DFT results

With DFT-HSE06, we obtain for a (010) slab of Ge1 Pt1 Sb1 in P2_1/c (6.4 Å thick film) (remark: doubtful: it includes the strain energy of another functional's geometry) a surface energy γ of 1.03 J m⁻².
Calculations on a (10-10) slab of As2 Ga1 Y6 in P-62m (20.3 Å thick film) with DFT-r2SCAN yield a D(E) averaged from about 0.2 eV below to about 0.2 eV above E_F of 1.093 states/eV per atom.
With optB86b-vdW, we obtain for a two-dimensional crystal of Hf2 P1 Se2 in R-3m (layer count 1) a D(E) averaged from about 0.2 eV below to about 0.2 eV above E_F of 0.313 states/eV per atom.
Calculations on Al1 Mo1 Ru1 in I4mm with BEEF-vdW (remark: doubtful: it includes the strain energy of another functional's geometry) yield a heat of formation of -0.37 eV per atom.
Calculations on Sn substituting for Mg (next to 3 Ni and 5 Rh) in Mg4Rh3Ni in R-3m (1 in 16) with DFT-PBEsol yield a D(E) averaged from about 0.4 eV below to about 0.4 eV above E_F of 0.518 states/eV per atom.
With DFT-r2SCAN, we obtain for a (100) slab of Ag4 Au1 Pd1 in C2/m (12.8 Å thick film) a calculated E_g of 0.00 eV.
Calculations on a (110) slab of H6 Os1 Sr2 in Fm-3m (5.3 Å thick film) with BLYP yield an ionization energy of 3.32 eV.
Calculations on the neutral Si_Ti defect (11-fold site) in Ge2 Si1 Ti5 in Fmmm (32-atom simulation cell, with respect to the elemental phases) with r2SCAN+SOC (remark: doubtful: it includes the strain energy of another functional's geometry) yield a defect formation enthalpy ΔH_f of 1.51 eV.
With PET-OMat-S (machine-learned potential), we obtain for Ca1 La4 Mg1 S1 Se5 in Pm a Voigt–Reuss–Hill shear modulus of 29.48 GPa, an E_VRH of 76.00 GPa, a maximum phonon frequency at Γ (simulation cell) of 224.8 1/cm, an enthalpy of mixing ΔH_mix from the P2/m end members CaMgLa4S6 and CaMgLa4Se6 of 13.44 meV per atom, a Voigt-Reuss-Hill Poisson ratio ν_VRH of 0.289 and a longitudinal acoustic velocity (polycrystalline average) of 4.263 km s⁻¹.
Calculations on the (11-20) surface of Zr2CS MAX phase in P63/mmc (6.8 Å film) with DFT-PBEsol yield a work function Φ of 3.36 eV.
With r2SCAN+D3(BJ)-ATM, we obtain for a two-dimensional crystal of Hf1 S6 V1 Zr1 in Cm (layer count 1) a highest spin magnetic moment among all atomic sites of 1.077 μ_B.
With sX-LDA, we obtain for a (100) slab of Ag1 I2 Tl1 in I4/mcm (12.3 Å thick film) an ionization energy of 6.73 eV.